Calculated properties

Formula; Symmetry; Method; Remark; Result
KCuF4; Pbcm; r2SCAN+rVV10; -; "largest local moment 1.12 μ_B; Js 0.00 T; E(lowest non-FM order) − E(FM) -168 meV per magnetic atom"
monoclinic CrTiO3; P2/m, monoclinic; r2SCAN+U; -; "largest local moment 2.95 μ_B; Js 0.00 T; E(lowest non-FM order) − E(FM) -222 meV per magnetic atom"
orthorhombic Mn6Si5; Ibam, orthorhombic; r2SCAN; -; "largest local moment 3.30 μ_B; Js 1.29 T; magnitude of the spin polarization at the Fermi level 18 %; E(lowest non-FM order) − E(FM) 15 meV per magnetic atom"
Hg2MnTeO6; R-3; r2SCAN+U; -; "largest local moment 4.24 μ_B; Js 0.00 T; magnitude of the spin polarization at the Fermi level 0.0 %; E(lowest non-FM order) − E(FM) -17 meV per magnetic atom"
triclinic Li7CuFe2O10; P-1, triclinic; r2SCAN+U; the magnetic order is undecided; "largest local moment 2.54 μ_B; Js 0.14 T; E(lowest non-FM order) − E(FM) -3 meV per magnetic atom"
tetragonal FeNi2Pt; I-4m2, tetragonal; PBE; -; "largest local moment 2.98 μ_B; Js 1.06 T; magnitude of the spin polarization at the Fermi level 67 %; E(lowest non-FM order) − E(FM) 40 meV per magnetic atom"
Mn11Fe8CoB19; P1; r2SCAN; -; "largest local moment 2.49 μ_B; Js 1.40 T; magnitude of the spin polarization at the Fermi level 18 %; E(lowest non-FM order) − E(FM) 53 meV per magnetic atom"
monoclinic La3NiO6; C2/m, monoclinic; r2SCAN+U; -; "largest local moment 0.98 μ_B; Js 0.00 T; E(lowest non-FM order) − E(FM) -1 meV per magnetic atom"